Computed values

Within HSE06, monoclinic LiAgPbO3 (C2/m) is found to have a theoretical electronic band gap of 1.2 eV. triclinic Li8O(BO3)2 (P-1) (element: Li) was studied in r²SCAN, where its binding energy of the most weakly bound Li atom equals 3.91 eV, its voltage to remove the most loosely bound lithium atom equals 3.91 V, its partial atomic volume of the most easily extracted lithium atom equals -0.7 Å³ and its change in total magnetization of the cell upon extraction of one lithium atom equals 1 Bohr magnetons. Within r²SCAN, orthorhombic ScCoSi3 (Cmmm) is found to have a theoretical electronic band gap of 0.0 eV. Within AFQMC on cohesion (against r2SCAN), TlAgF6 (P-1) is found to have an AFQMC correction to the cohesive energy of -0.17 eV/atom. tetragonal SmCu2O4 (I41/a) (spin-restricted) was studied in PBE, where its volume per atom equals 12 Å^3/atom. Within r2SCAN+U, monoclinic Mn2Ta2O9 (C2/m) (remark: the magnetic order is undecided) is found to have a net spin moment of 0.5 μ_B/atom. orthorhombic ZnGaAsTe (Pmn21) was studied in r2SCAN+rVV10, where its theoretical direct gap E_g^dir equals 1.08 eV. trigonal BaMgZn4P4 (P-3m1) was studied in r²SCAN, where its volume per atom equals 20 Å^3/atom.